First-principles data

wz-AlN:In (16.7 at.% of cations) with In in unbroken [0001] columns, Al40In8N48 cell at zero stress, most favorable ferroelectric switching path found without constraints in 48 formula units by DFT-PBEsol (remark: not checked against measurements) -> switching barrier 95.4 meV per formula unit
the aqueous cleavage of the Ge-O bond of Ge(OH)3-OSiH3 (a cluster model of SiGe's oxide) by two HF, 3 further explicit waters, etchant at 1 mol/L, its parts already together, associative path by PBE0-D3(BJ)/SMD//B3LYP-D4 (remark: this method missed its lab check) -> Gibbs energy of the third intermediate relative to the separated reactants (adduct, 25 °C) 26.2 kJ/mol, Gibbs energy of the fourth transition state relative to the separated reactants (H transfer, 25 °C) 38.4 kJ/mol, Gibbs energy of the fourth intermediate relative to the separated reactants (adduct, 25 °C) 31.7 kJ/mol, Gibbs energy of the fifth transition state relative to the separated reactants (Ge-O breaks, 25 °C) 38.4 kJ/mol, Gibbs energy of the product complex relative to the separated reactants (25 °C) 8.0 kJ/mol
bare (110)-oriented tantalum surface, ordered monolayer of the thiol C10H5F17S (R-SH → RS* + ½ H2, R = 1H,1H,2H,2H-perfluorodecyl) by rev-vdW-DF2 (remark: this kind of calculation missed its lab check) -> packing density with the lowest energy per molecule (out of 2.61, 3.26 and 3.72) 3.26 molecules/nm²
gaseous AlCl3, name: aluminium trichloride by r2SCAN-D4//ωB97X-D3(BJ) -> adiabatic ionization energy 11.13 eV
Si_Hf in a stack of (001)-oriented m-HfO2 between (001)-oriented Ti3AlC electrodes, 2.9 Å from the outermost electrode plane at interface 1, site bonded to 6 O, 7.5×10¹³ cm⁻² by LAK (remark: one site in one model; far spins add noise; not checked against measurements) -> formation energy at the electrode's Fermi level (against Si and hcp Hf) 2.86 eV
m-HfO2, Al–H defect pair (Al_Hf–H_i), charge -1, spin 1/2, about C1 symmetry, nucleus: Hf with 7 O at 2.06 to 2.28 Å, 3.27 Å from the atom with the most spin by DFT-HSE06 (remark: this charge is never the stable one) -> net spin on the atom (in its Voronoi cell) 0.098 electrons, net p spin on the atom (in its PAW sphere) 0.001 electrons, net d spin on the atom (in its PAW sphere) 0.080 electrons
clean RuAl(110) surface, F atom (bonded to Al and Ru of the surface) of reacted CF (split into C (on Al and Ru) and F (on Al and Ru)), adsorbate coverage of 1.00 per nm² by PBEsol ΔSCF on r2SCAN+rVV10 geometries (remark: its lab check passed, but had no case like this; other products may be lower) -> core-level F 1s binding energy (from the Fermi level, calibrated to one measured line) 684.27 eV
a-Si3N4 with 4.3 NH2/nm² and 4.3 NH/nm², MoO2Cl2 adsorbed on a full inhibitor layer of acetic acid (bound by AcOH + NH2* → C2H3O2* + NH3; 4.3 per nm²), 1.16 nm² supercell by transition-state theory on rev-vdW-DF2//r2SCAN+rVV10 (remark: not checked against measurements; one patch of a glass that a learned potential made; the slab has a lower form; with estimated vibrations) -> Arrhenius activation energy of molecular desorption (400 °C) 0.78 eV, log10 of the rate constant of molecular desorption in s⁻¹ (250 °C) 9.7, log10 of the rate constant of molecular desorption in s⁻¹ (400 °C) 11.4, log10 of the rate constant of molecular desorption in s⁻¹ (550 °C) 12.4
TaSi2 (P6222), W dissolved, rich conditions defined by equilibrium with the elemental solids or by vacancy formation energies falling to zero, other intermetallic or compound phases disregarded by PBEsol on r2SCAN geometries (remark: not checked against measurements) -> equilibrium activation energy of diffusion as an interstitial, from its most stable site (Ta-rich) 6.15 eV, equilibrium activation energy of diffusion as an interstitial, from its most stable site (Si-rich) 7.90 eV
isolated neutral Tc–Bi diatomic system, lowest-energy state found, zero impact parameter, as a function of c.m. collision energy by scalar-relativistic r2SCAN (remark: not checked against measurements) -> distance of closest approach (at 300 eV) 1.006 Å, distance of closest approach (at 1000 eV) 0.752 Å, distance of closest approach (at 3000 eV) 0.550 Å
B4 ZnO, Na–Si defect pair (Na_Zn–Si_Zn), charge +1, atom: O with 1 Si at 1.63 Å, 2 Zn at 2.07 to 2.09 Å and 1 Na at 2.26 Å, 1.6 Å from the defect by r2SCAN ΔSCF (remark: such values missed their lab check) -> core-level O 1s binding-energy shift (relative to the perfect crystal) 1.45 eV, initial-state part of the O 1s shift (relative to the perfect crystal) 0.83 eV, final-state (screening) part of the O 1s shift (relative to the perfect crystal) 0.62 eV
gas-phase ion-pair formation e⁻ + GaH(NEtMe) → GaH⁻ + NEtMe⁺ (rearranged) + e⁻ by r2SCAN-D4//ωB97X-D3(BJ) (remark: not checked against measurements) -> thermochemical threshold energy at 0 K 6.75 eV
SiH* on Si-terminated NiSi2(111) by rev-vdW-DF2 (remark: this method missed its lab check) -> formation energy (against SiH4(g) and H2(g)) -0.13 eV
amorphous InGaZnO4 of low density (5.24 g/cm³), Zn atom (bonded to 4 O; 3.28 Å from the defect) at an O vacancy (charge +2; the missing O was bonded to 3 In and 1 Zn; nearest metals In at 2.4 Å, In at 2.6 Å, Zn at 2.8 Å, In at 3.2 Å and Zn at 3.3 Å) by DFT-r2SCAN (remark: not checked against measurements; a learned potential made the glass; includes a lasting rearrangement of the glass; without the cell's charged background, about 0.2 eV higher per unit of positive charge; with the core hole its sign may differ) -> initial-state Zn 1s binding-energy shift (relative to its element's mean in the defect-free film) -0.36 eV, initial-state Zn 1s binding-energy shift (relative to the same atom without the defect) -0.29 eV
amorphous WO3 with an OH density of 4.1 nm⁻², as a model of native W oxide, dichlorobis(cyclopentadienyl)hafnium adsorbed, 1.46 nm² supercell by transition-state theory on rev-vdW-DF2//r2SCAN+rVV10 (remark: not checked against measurements; one patch of a glass that a learned potential made) -> Arrhenius activation energy of molecular desorption (250 °C) 0.80 eV, log10 of the rate constant of molecular desorption in s⁻¹ (150 °C) 8.4, log10 of the rate constant of molecular desorption in s⁻¹ (250 °C) 10.2, log10 of the rate constant of molecular desorption in s⁻¹ (350 °C) 11.4, log10 of the rate constant of molecular desorption in s⁻¹ (450 °C) 12.3
the aqueous oxidation of the Ge-S bond of GeH2(OH)-SGeH3 (a cluster model of GeS2) by Br2, 3 further explicit waters, etchant at 1 mol/L, multistep oxidation by ωB97M-V/SMD//B3LYP-D4 (remark: this method missed its lab check) -> Gibbs energy of the reactant complex relative to the separated reactants (25 °C) 30.6 kJ/mol, Gibbs energy of the first intermediate relative to the separated reactants (with the bond whole, 25 °C) 25.1 kJ/mol, Gibbs energy of the second intermediate relative to the separated reactants (with the bond broken and a new group on the center, 25 °C) -22.4 kJ/mol, Gibbs energy of the third intermediate relative to the separated reactants (with the bond broken and a new group on the center, 25 °C) -16.7 kJ/mol, Gibbs energy of the product complex relative to the separated reactants (25 °C) -32.7 kJ/mol
bare (111)-oriented rhodium surface, C atom (in C2H6N; bonded to 3 H and N; one of 2 alike) of reacted Ta(NMe2)5 (split into C8H24N4Ta (on Rh) and C2H6N (on Rh)), adsorbate coverage of 1.01 per nm² by r2SCAN+rVV10 (remark: other products may be lower) -> shortest bond length C-H 1.09 Å, longest bond length C-H 1.11 Å, bond length C-N 1.47 Å, height above the adsorbate-free surface's top heavy atom 2.6 Å
monoclinic ZrO2 (P21/c), vacancy of O next to interstitial H, charge -2, spin 1/2, on the O site with 4 Zr at a mean 2.21 Å, about C1 symmetry, nucleus: O with 3 Zr at 2.05 to 2.15 Å, 5.19 Å from the atom with the most spin by DD-PBE0 on HSE06 geometries -> isotropic ¹⁷O hyperfine coupling a -7.69 MHz, axial ¹⁷O hyperfine coupling b (A∥ = a + 2b) -1.00 MHz, quadrupole coupling eQVzz/h of ¹⁷O -0.89 MHz, net spin on the atom (in its Voronoi cell) 0.009 electrons
the aqueous cleavage of the Si-Si bond of SiH2(OH)-SiH2OH (a cluster model of silicon) by F⁻, 3 further explicit waters, etchant at 1 mol/L, associative path by ωB97M-V/SMD//B3LYP-D4 (remark: this method missed its lab check; the change with temperature is unreliable) -> Gibbs energy barrier at 80 °C (largest rise from the reactants or any minimum reached first) 73.9 kJ/mol, log10 of the Eyring rate per bond in s⁻¹ (80 °C, 1 mol/L of etchant) 1.9
vdW heterojunction of 1L HfSe2 on 1L GaSe with antiparallel AbbA-BaC stacking order, stacking sequence read from the bottom up, capital letters denote anions, lattice-matched by strain by rev-vdW-DF2 with spin-orbit coupling (remark: not checked against measurements) -> valence band maximum relative to the vacuum above (at Γ) -5.541 eV, share of the valence band maximum on layer 1 from the bottom 0.00 %, share of the valence band maximum on layer 2 from the bottom 100 %, conduction band minimum relative to the vacuum above (at M) -5.158 eV, share of the conduction band minimum on layer 1 from the bottom 1 %, share of the conduction band minimum on layer 2 from the bottom 99 %
polar orthorhombic Hf0.5Zr0.5O2 (space group Pca2_1) with 6.25% of the cations replaced by La and 6.25% by P, zero stress, single Hf14Zr14La2P2O64 SQS, single domain, axis 1 ∥ long axis, axis 3 ∥ P (fluorite reference) by DFT (LDA) (remark: not checked against measurements; the polar phase is strongly distorted; a more distorted form of the stress-free polar phase is lower; functionals disagree widely) -> piezoelectric constant e33 -2.12 C/m²
amorphous Al2O3 with 7.2 OH per 100 Å² of surface, reaction [C2H2N3]* + Mo(CO)6 → [C2H2N3]Mo(CO)5* + CO at a full inhibitor layer of 1,2,4-triazole (bound by triazole + OH* → C2H2N3* + H2O; 2.7 per nm²), at a gas pressure of 10 Pa, in a 1.11 nm² simulation cell by transition-state theory on HSE06-D3(BJ)//r2SCAN+rVV10 (remark: not checked against measurements; an unconfirmed saddle; one patch of a glass that a learned potential made; the slab has a lower form; with estimated vibrations) -> log10 of the rate constant of the reaction from the adsorbed state in s⁻¹ (250 °C) -4.1
hydroxylated rutile SnO2(110), with 4.7 terminal OH and 4.7 bridging OH per nm², after adsorbing 1.6 HCl per nm², removal of one surface atom as H2O(g), 1.29 nm² cell by RPBE//r2SCAN+rVV10 (remark: not checked against measurements; an upper bound; sensitive to the slab's thickness) -> removal energy (at the easiest site found, with any ligands taken from the surface) 0.48 eV
InGaZnO4 (R3m) with Zr on 11.1% of the In sites (1.4×10²¹ cm⁻³), crystal with Ga and Zn in separate layers, periodic array of neutral dopants, at the undoped r2SCAN lattice, no spin-orbit coupling by TASK on r2SCAN geometries (remark: not checked against measurements) -> dopant scattering potential for electrons (rms matrix element times cell volume, between states 0.73 Å⁻¹ apart and 1.51 eV from the band edge) 41 eV Å³
pair of Pt(111) electrodes separated by amorphous SiO2, Pt atom (bonded to 9 Pt at 2.69 to 2.83 Å; in the electrode's outer plane) in a stack by r2SCAN ΔSCF (remark: atoms' shifts narrowly missed their lab check; one small model of the interface; the stack has a lower, rebuilt form) -> core-level Pt 4f binding-energy shift (relative to the mean line inside the electrode) -0.41 eV
4H-SiC, Ir atom occupying a Si lattice site, at the h site of Si, total magnetic moment 1 μ_B for q = 0 and 2 μ_B for q = -1 by DFT-r2SCAN (remark: from an extrapolated curve; such barriers missed their lab check, and real ones can be far lower) -> classical capture barrier from the configuration-coordinate curves (electron capture at charge 0) 0.12 eV
Σ33 (225)[1-10] symmetric tilt grain boundary in CsCl-type IrAl by DFT-r2SCAN -> shortest Al-Al distance 2.66 Å, shortest Al-Ir distance 2.40 Å, shortest Ir-Ir distance 2.58 Å
amorphous indium-zinc oxide (1:3 In:Zn), Zn atom (neighbours O at 1.86, 1.92 and 2.01 Å; nearest metal Zn at 2.91 Å; 2.82 Å from the defect) at interstitial H (charge +1; as a hydroxyl; nearest metals Zn at 2.3 Å, In at 2.7 Å, Zn at 2.7 Å, Zn at 2.8 Å and In at 2.8 Å) by r2SCAN ΔSCF (remark: not checked against measurements; a learned potential made the glass; without the cell's charged background, about 0.2 eV higher per unit of positive charge) -> core-level Zn 2p binding-energy shift (relative to its element's mean in the defect-free film) 0.12 eV
gas-phase reaction CH3CH(CH3)NCHCH3 → CH3CHNCHCH3 + CH3 by a collision-limit estimate on ωB97M(2)//PBE0-D3(BJ) with Lindemann falloff (remark: not checked against measurements) -> log10 of an upper bound on the rate constant in s⁻¹ (300 °C, in 100 Pa of N2) -10.9
initially bare MgO(100), after replacing 11.4 O per nm² by 2 F each, removal of one surface atom as MgF2(g), 1.41 nm² cell by r2SCAN+rVV10 (remark: not checked against measurements; a rebuilt layer, which a real surface needn't reach; an upper bound; the slab may be too thin) -> removal energy (at the easiest site found, with any ligands taken from the surface) 5.80 eV
splitting of surface-bound HCOOH into surface-bound CHOH and O on the molybdenum (110) surface already carrying 2.3 cyclopentadienyl ligands per square nanometer, surface cell area 1.75 nm² by harmonic transition-state theory on rev-vdW-DF2 (remark: this method missed its lab check on clean surfaces' barriers; the barrier may be too high, as the path starts above the reactants' lowest state) -> log10 of the forward rate constant in s⁻¹ (200 °C) 8.3, log10 of the forward rate constant in s⁻¹ (300 °C) 9.1, log10 of the forward rate constant in s⁻¹ (400 °C) 9.7, log10 of the backward rate constant in s⁻¹ (300 °C, per site at unit coverages) -2.6
gas-phase reaction CH3CH(CH3)NHCCH → CH3CHCH3 + CHCNH by rev-vdW-DF2//PBE0-D3(BJ) (remark: not checked against measurements) -> reaction enthalpy at 298 K 260.5 kJ/mol